Simulation summary

(100) AlGa$_2$LaMg surface in I$\bar{4}$m2, 8.6 Å film / HSE06 hybrid DFT / work function: 3.9 eV
C15b LaMgNi$_4$, Cd dopant on a Mg site, 1 in 4 / DFT-LDA / density of states within about 0.4 eV of the Fermi level: 0.840 states/eV per atom
(001) MoSiTi surface in Pnma, 12.0 Å film / HISS / density of states within about 0.2 eV of the Fermi level: 0.496 states/eV per atom
(010) double perovskite CoMnO$_6$Y$_2$ surface, 5.6 Å film / r2SCAN meta-GGA / surface energy: 1.5 J/m²
Cd$_4$SSe$_4$Zn in R3m / r²SCAN+D3(BJ) / hole mass (harmonic mean over directions): 0.292 m_e
Cs4RbKAs2 in P-6m2 / DFT (PBEsol) (remark: doubtful: the average over energy may be far from the value at the Fermi level itself, and can even change the other way) / density of states within about 0.4 eV of the Fermi level: 0.631 states/eV per atom
LiScI4 in C2/m, sheet, 4 layers / HSE06+D3 / calculated smallest direct gap: 2.641 eV
VNi3Se4 in P-43m, Mn substituting for V, 1 in 4 / r²SCAN+rVV10 (remark: doubtful: the cells may be in different spin or electronic states, so their differences needn't come from the stated change) / density of states within about 0.4 eV of the Fermi level: 0.685 states/eV per atom
Br$_6$CdSbTl in P312, neutral Br interstitial, 27-atom cell / HSE06 hybrid DFT / calculated widest gap near the Fermi level: 3.097 eV / calculated gap between filled and empty levels: 0.000 eV
NaO$_2$Rb$_5$Te in P4/mmm, neutral vacant Te site, 36-atom cell / r2SCAN meta-GGA (remark: doubtful) / net spin moment of the cell: 0.000 μB
LaAuS2 in Pnnm, Te substituting for S, 1 in 16 / r2SCAN meta-GGA / substitution energy: 1.2 eV
Ba$_2$CoO$_6$U in Fm$\bar{3}$m, Ag dopant on a Co site, 1 in 4 / optB86b-vdW+U+SOC (remark: doubtful) / density of states within about 0.4 eV of the Fermi level: 0.412 states/eV per atom
Ir2Co2NiAl5 in P2/m, (110) surface, 10.6 Å film / optB86b-vdW (remark: doubtful: it includes the strain energy of another functional's geometry) / surface energy: 2.8 J/m²
trirutile zinc tantalate, Ge dopant on a Zn site, 1 in 4 / HSE06 hybrid DFT / calculated widest gap near the Fermi level: 2.170 eV / calculated gap between filled and empty levels: 2.170 eV [lab value: undoped ZnTa2O6 (Pbcn): band gap 4.36 eV]
Heusler Co$_2$MnSn, Pd dopant on a Mn site, 1 in 8 / r2SCAN meta-GGA / lattice constant a: 5.968 Å / mean distance from the doped site to its 8 nearest neighbours: 2.592 Å / change in volume per atom: 0.879 %
Ba$_2$O$_6$RuTi in Cmmm, La dopant on a Ba site, 1 in 6 / r2SCAN meta-GGA / density of states within about 0.4 eV of the Fermi level: 0.193 states/eV per atom / spin polarisation near the Fermi level: -83.21 % / net spin moment of the cell: 5 μB / largest spin moment on one atom: 1.087 μB
AgAl$_2$LiSe$_8$Sn$_2$ in Imm2 / DFT (PBEsol) / energy of mixing from AgAlSnSe4 and LiAlSnSe4 in the Imma structure: -1.006 meV/atom
(10$\bar{1}$0) Al$_3$Cu$_2$NiZr$_3$ surface in P$\bar{6}$2m, 11.2 Å film / r2SCAN meta-GGA / density of states within about 0.2 eV of the Fermi level: 0.578 states/eV per atom
(010) Fe$_5$Ni$_3$PdPt surface in Amm2, 5.4 Å film / HSE06 hybrid DFT / work function: 4.4 eV
InAl3As3Sb in Pm, Be substituting for Al (next to 4 As), 1 in 12 / r²SCAN+D3(BJ)-ATM / substitution energy: 1.3 eV
ordered MoS$_{1.5}$Te$_{0.5}$ in P2/m / DFT-LDA / mean electron effective mass: 0.63 electron masses
B$_3$In$_2$N$_5$ in Cm, neutral vacant N site (site 5 of 5), 30-atom cell, from the pure elements / OFR2 (remark: doubtful: it includes the strain energy of another functional's geometry) / formation energy: 4.3 eV
SnS2 in R-3m, sheet, 1 layer / PBEsol+D3(BJ) / hole mass (harmonic mean over directions): 0.448 m_e
CdHg$_3$S$_5$Zn in Cm / HSE06 hybrid DFT / calculated widest gap near the Fermi level: 0.928 eV / calculated gap between filled and empty levels: 0.928 eV